Calculated properties

tetragonal La2Bi2OS4F (P-4m2) by DFT (r2SCAN) -> magnitude of the Bi quadrupole coupling constant 243 MHz, highest Bi NQR frequency 40.5 MHz, Vzz at the O nucleus 0.13 ×10²¹ V/m², asymmetry parameter η of the O EFG tensor 0.00, magnitude of the O quadrupole coupling constant 0.081 MHz, highest O NQR frequency 0.024 MHz
rhombohedral YAgTeS (R-3m) by r2SCAN+rVV10 -> DOS effective mass md* of the conduction band 2.2 m₀, effective conduction band density of states (300 K) 8.2e+19 cm⁻³, CB1–CB2 separation 0.51 eV, effective hole mass 1.0 m₀, DOS effective mass m*_DOS (holes) 2.7 m₀, effective density of states at the valence band edge at 300 K 1.1e+20 cm⁻³
cubic La6Sn2NF (Fm-3m) by r2SCAN+rVV10 -> G 35.1 GPa, elastic modulus 90.0 GPa, Poisson's ratio σ 0.28, calculated density 7.01 g/cm³, bulk modulus of elasticity 68.8 GPa, universal anisotropy index (5G_V/GR + KV/KR − 6) 0.33
Mg3B7O13F boracite by DFT (r2SCAN) -> V/N 9.1 Å³ per atom
C16H26Cu2N4O12 (P-1) by r2SCAN+rVV10 -> hull distance 198 meV per atom, cohesive energy of the solid 4.58 eV atom⁻¹, calculated density 1.85 g/cm³
tetragonal Y2ScAgO (P4/mmm) by DFT (r2SCAN) -> interband imaginary permittivity ε″ at 0.5 eV 18, interband imaginary permittivity ε″ at 0.75 eV 21, interband imaginary permittivity ε″ at 1 eV 20, interband imaginary permittivity ε″ at 1.25 eV 18, interband imaginary permittivity ε″ at 1.5 eV 18, interband imaginary permittivity ε″ at 2 eV 16
tetragonal YPd5In2 (I4/mmm) by DFT (r2SCAN) -> ε1 at 633 nm 1.7, imaginary relative permittivity (2nk) at 633 nm 21
hexagonal Ca(SH)Br (P6_3mc) by r2SCAN+rVV10 -> DOS effective mass md* of the conduction band 2.1 m₀, effective conduction band density of states (300 K) 7.8e+19 cm⁻³, CB1–CB2 separation 0.11 eV, effective hole mass 2.5 m₀, DOS effective mass m*_DOS (holes) 3.9 m₀, effective density of states at the valence band edge at 300 K 1.9e+20 cm⁻³